Computed values

bare TiN(100), reaction Y(MeCp)3 → Y(MeCp)2* + MeCp* (Y(MeCp)3 = tris(methylcyclopentadienyl)yttrium) at a full inhibitor layer of aniline (bound by aniline → C6H6N* + ½ H2; 4.5 per nm²), 1.78 nm² cell, gas at 10 Pa; transition-state theory on rev-vdW-DF2//r²SCAN+rVV10 (remark: not checked against measurements; a surface atom is drawn up, over an unknown barrier; from a constrained structure, not a true saddle; its electronic state is in doubt; the final products' energy is unknown; with estimated vibrations); log10(net TOF / s⁻¹) at 150 °C, without competing reactions: -62.4; log10(net TOF / s⁻¹) at 250 °C, without competing reactions: -51.0; log10(net TOF / s⁻¹) at 350 °C, without competing reactions: -43.1
amorphous HfO2 with 6.7 OH/nm², tetrakis(dimethylamido)hafnium adsorbed on a full inhibitor layer of butyl(dimethylamino)dimethylsilane (bound by SiMe2(nBu)(NMe2) + H* → SiC6H15* + C2H7N; 2.5 per nm²), 1.19 nm² periodic slab model; optB88-vdW//r²SCAN+rVV10 (remark: not checked against measurements; one patch of a glass that a learned potential made); adsorption energy of the intact molecule, negative when bound: -1.08 eV
bare W(110), reaction MoO2Br2 → MoO2Br* + Br* at a full inhibitor layer of (dimethylamino)trimethylsilane (bound by SiMe3(NMe2) → SiC5H14N* + ½ H2; 2.0 per nm²), 1.48 nm² cell, gas at 10 Pa; transition-state theory on r²SCAN+rVV10 (remark: not checked against measurements; a higher saddle may lie on the way; with estimated vibrations); k_B T² d ln k/dT for the reaction from the adsorbed state at 400 °C: 0.43 eV; log₁₀ of the Arrhenius prefactor for the surface reaction starting from the adsorbed state, in s⁻¹, at 400 °C: 13.2; log10(k/s⁻¹) from the adsorbed state at 400 °C: 10.0; lg(k_rev/s⁻¹), T = 400 °C: 11.9; log10 of the forward turnover frequency in s⁻¹ at 400 °C, neglecting the reverse reaction: 4.1
O-precovered Ru(0001) (θ = 0.25 ML, hcp hollows, 2×2 structure), methoxo(methyl)bis(methylcyclopentadienyl)hafnium adsorbed, 1.01 nm² periodic slab model; transition-state theory on optB88-vdW//r²SCAN+rVV10 (remark: not checked against measurements; crowded by its periodic images); Arrhenius E_a for molecular desorption at 250 °C: 1.49 eV; log10 k_des (k_des in s⁻¹) for desorption of the intact molecule at 150 °C: 3.9; log10 k_des (k_des in s⁻¹) for desorption of the intact molecule at 250 °C: 7.3; log10 k_des (k_des in s⁻¹) for desorption of the intact molecule at 350 °C: 9.6; log10 k_des (k_des in s⁻¹) for desorption of the intact molecule at 450 °C: 11.2